ScAl2Ru3 (space group P-3m1) | revPBE (remark: doubtful: it includes the strain energy of another functional's geometry) | mixing enthalpy with respect to Pm-3m ScRu and Pm-3m AlRu 1.127 meV/atom
rhombohedral HfSSe (space group R3m), free-standing 2D crystal, 3 layers | DFT-PBEsol | theoretical minimum direct band gap 0.765 eV
CuS2 (space group Pa-3), (001) surface, 5.8 Å film | DFT-PBE | electronic density of states near the Fermi level (within about 0.2 eV) 0.841 states/eV per atom
tetragonal hafnium silicate (space group I4₁md) | HSEsol | theoretical E_gap 4.96 eV; vs expt.: HfSiO4 (amorphous): band gap 6.0 eV
monoclinic InGaN₂ (space group Cm), (010) slab, 6.7 Å film | vdW-DF2 | E_vac − E_CBM 4.84 eV
monoclinic K₄AgAuSb₂ (space group C2/m) | PBEsol+D3 | CBM effective mass 0.33 m0
CdHg4ZnSe6 (space group Cm) | MACE-MPA-0 (machine-learned potential) | volume per atom 29.5 Å³ per atom
rhombohedral Ag₂Ti₃TeP₆O₂₄ (space group R3) | SCAN (remark: doubtful: it includes the strain energy of another functional's geometry) | formation energy from the elements -2.43 eV per atom
Ta₂WS₆, free-standing 2D crystal | DFT-PBE (remark: doubtful: it includes the strain energy of another functional's geometry) | mixing enthalpy ΔH_mix with respect to WS₂ and TaS₂ in the same 2D structure 14.46 meV/atom
rhombohedral magnesium silicon nitride (space group R3m), (11-20) slab, 9.2 Å film | PBE+D3 | E_vac − E_CBM 3.10 eV
CsCl-type LuIr, neutral Ir vacancy (V(Ir)), 32-atom cell | DFT (LDA) (remark: doubtful: the average over energy may be far from the value at the Fermi level itself, and can even change the other way) | electronic density of states near the Fermi level (within about 0.4 eV) 0.443 states/eV per atom
orthorhombic Pd₃PtS₄ (space group Fmmm) | r2SCAN+rVV10 | volume per atom 18.6 Å³ per atom